With r2SCAN+rVV10, we obtain for Ta(NMe2)5 adsorbed on chlorinated monoclinic HfO2(-111), with 2.3 terminal Cl and 6.9 bridging Cl per nm² (coverage 0.76 per nm², intact) a closest nonbonded contact between adsorbate Ta and surface Cl of 4.05 Å, a largest-magnitude change in Ta-N bond length on adsorption (signed) of 0.016 Å and a largest-magnitude change in C-H bond length on adsorption (signed) of -0.010 Å.
With GGA-PBEsol, we obtain for a single W adatom on Mo(110) with Ta in a quarter of its top layer (remark: not checked against measurements; the added element's arrangement is assumed) an adatom migration barrier for hopping in the most favourable direction of 1.330 eV.
With PBEsol ΔSCF on r2SCAN+rVV10 geometries, we obtain for a surface Ga atom (bonded to 3 As, and to N of the adsorbate; 0.1 Å below the adsorbate-free surface's top heavy atom; one of 2 alike) beside the adsorbed product of the step Ti(NMe2)4 → Ti(NMe2)3* + NMe2* on GaAs(110) (clean surface) (coverage 0.74 per nm²) (remark: its lab check passed, but had no case like this; the product may have lower forms) a Ga 2p3/2 relative binding energy (substrate line set to zero) of -0.22 eV.
With rev-vdW-DF2, we obtain for atomic O adsorbed on Rh(111) precovered with 1.3 hfac per nm² (1.57 nm² cell, hfac: hexafluoroacetylacetonate) (remark: this method missed its lab check on clean surfaces) a reaction energy of formation from gaseous H$_2$O and gaseous H$_2$ of 0.26 eV.